DFT results

Crystal  Space group  System  Theory  d_Y–O (2 nearest O) [Å]  Radial force constant k_r between Y and each of its 2 nearest O neighbours [eV/Å²]  d(Y–O) for the 3rd–4th nearest O atoms [Å]  Y–O stretching force constant for the 3rd to 4th nearest O atoms [eV/Å²]  Yttrium–oxygen separation for the 5th to 6th closest neighbouring oxygen atoms [Å]  Radial spring constant between yttrium and the 5th to 6th closest oxygen atoms [eV/Å²]
bixbyite In2O3  Ia-3  Y on the In site, C2-symmetric In site, charge +2  r2SCAN  2.20  7.3  2.22  5.8  2.23  7.1